DFT results

orthorhombic ZrSi₂C₃ [#25], neutral C vacancy (site 3 of 4), vs. pure elements, 48 atoms/cell by HSE (remark: doubtful: it includes the strain energy of another functional's geometry) => defect formation enthalpy ΔHf 0.11 eV
C15 Ir₂Pu, Ca incorporated on the Pu sublattice, substitution level 1/8 by GGA-PBEsol => unit cell dimension a 7.480 Å, mean dopant–neighbour distance over the 16 closest atoms 3.159 Å, volume change per atom 0.085 %
tetragonal Hg₄CdSSe₄ [#119] by r²SCAN => ΔHf -0.35 eV/atom
Lu2Si2O7 [C2/m], Ag substituting for Lu, 1 in 6 by r²SCAN => net spin magnetic moment per cell 2 μ_B, maximum atom-resolved spin moment 0.795 μ_B
tetragonal Zn₄Ag(110) slab [#87], slab thickness = 4.3 Å by r²SCAN => calculated Eg 0.00 eV
monoclinic Ti₆C₃N₂(110) slab [#12], slab thickness = 4.3 Å by SG4 => mean density of states in a window of roughly ±0.2 eV centred on EF 0.636 states/eV per atom
Sc4Sn3 [I-43d], neutral Sc interstitial, 28-atom cell by r²SCAN => largest atomic shift in the host crystal 0.250 Å
Tl4ZrTe4 [C2/m], (110) surface, 16.2 Å film by r²SCAN => calculated Eg 0.97 eV
Pd₈MnV₂, (100)-oriented film, with a thickness of about 13 Å, orientation given in the ordered crystal's own axes by r²SCAN => mean density of states in a window of roughly ±0.2 eV centred on EF 0.690 states/eV per atom, DOS spin polarization near EF 42.28 %, maximum atom-resolved spin moment 4.310 μ_B
H3SBr [R3m], neutral S vacancy, 35-atom cell, from the pure elements by rVV10 => defect formation enthalpy ΔHf 1.38 eV
tetragonal Cu₃Rh [#139] by r²SCAN => unit cell dimension a 3.686 Å, c-axis length 7.152 Å
K4RuN6O12 [R-3], neutral K vacancy (site 2 of 2), 46-atom cell, from the pure elements by HSE (remark: doubtful: it includes the strain energy of another functional's geometry) => defect formation enthalpy ΔHf 4.61 eV
hexagonal Ga₄Zr₅ [#193], Ta incorporated on the Zr sublattice (14-fold site), substitution level 1/20 by r²SCAN+SOC => energy of substitution 0.54 eV
tetragonal PdV [#123] by GGA-PBEsol => unit cell dimension a 2.652 Å, c-axis length 3.873 Å, calculated density 9.592 g/cm^3, ⟨dNN⟩ 2.652 Å, minimum nearest-neighbour distance 2.652 Å
hexagonal Pt₃Mn [#194] by HSE => mean density of states in a window of roughly ±0.4 eV centred on EF 0.469 states/eV per atom, DOS spin polarization near EF -9.69 %, maximum atom-resolved spin moment 4.356 μ_B [measured: Pt3Mn (phase not stated): ordered moment = 3.6 μB (for Mn, 77 K, atomically ordered)]
triclinic TaZr₂Se₆ [#2], Sb incorporated on the Se sublattice (next to 2 Ta and 1 Zr), substitution level 1/24 by rVV10 => mean density of states in a window of roughly ±0.4 eV centred on EF 0.350 states/eV per atom